First-principles data

Crystal; Space group; Functional; Incompressibility [GPa]
cubic Ba4Bi3; I-43d; r²SCAN+rVV10; 28
rhombohedral CaTa4Se8; R-3m; r²SCAN; 44
Hg3ZnSe4; I-42m; r²SCAN+rVV10; 56
orthorhombic CoHPO3·H2O; Pca21; r²SCAN+U+rVV10; 54
Mo2FeB2; Immm; r²SCAN; 285
LiNbO3-type ZnGeO3; R3c; r²SCAN; 225
orthorhombic Cu2HgSnSe4; Pmn21; r²SCAN+rVV10; 63
tetragonal LaZn4Si3; P4/mmm; r²SCAN; 87
MnAl; Pnma; r²SCAN; 101
francisite (BiCu3O2(SeO3)2Cl); -; r²SCAN+rVV10; 66
YScMgZn; P4mm; r²SCAN; 57
orthorhombic ZrCuGa2; Cmcm; r²SCAN; 125